First-principles data

Compound, Space group, System, Method, Remark, Nuclear quadrupole coupling constant (NQCC) of gallium-69 [MHz], Spin-up minus spin-down electron count in the atom's Voronoi cell [electrons]
wurtzite GaN, P63mc, "Ni on Ga's site, charge -1, spin 1, about C1 symmetry, nucleus: Ga with 4 N at 1.90 to 1.96 Å, 3.15 Å from the atom with the most spin", DD-PBE0 on HSE06 geometries, -, -12.1, 0.004
beta-gallia, -, "Ga-site vacancy next to a Ge dopant on a Ga site (V_Ga–Ge_Ga), charge -1, spin 1/2, on the Ga site with 4 O at a mean 1.84 Å and the Ga site with 4 O at a mean 1.84 Å, about Cs symmetry, nucleus: Ga with 6 O at 1.91 to 2.12 Å, 2.01 Å from the atom with the most spin", r2SCAN on HSE06 geometries, this charge is never the stable one, 11.8, -0.007